First-principles data

crystal	symmetry	case	functional	result
hafnium zirconium nitride HfZr2N	Immm, #71	-	DFT (r2SCAN)	net magnetization 0.00 μB/atom
La2SnO5	Pnma	(101) surface	DFT (r2SCAN)	specific surface energy 0.96 J m⁻²
ScZr2N3	Immm	-	phonons alone in r2SCAN, at 300 K	electronic mean free path ℓ at T = 300 K from r²SCAN, with any spin–orbit coupling correction included 7.8 nm; phonon-limited electrical resistivity at 300 K 13.02 μΩ-cm
intermetallic Hf2MnAl3	R-3m, #166	-	DFT (r2SCAN)	net magnetization 0.00 μB/atom
sodium thallium molybdenum fluoride NaTl2MoF6	Fm-3m, #225	-	hybrid DFT (HSE06)	birefringence at 193 nm from the HSE06 band structure 0.000; HSE06 refractive index at 193 nm 2.25
La2 O5 S2 Zr2	I4/mmm, #139	-	DD-RSH-CAM with spin-orbit coupling	theoretical DD-RSH-CAM direct–fundamental gap difference Eg,dir − Eg 0.00 eV
titanium niobium oxide TiNb2O6	Pmn21, #31	-	HSEsol	theoretical band-gap energy 1.28 eV
As3 Ga5 Ge1 Te1	P1, #1	-	r2SCAN+rVV10	net magnetization 0.00 μB/atom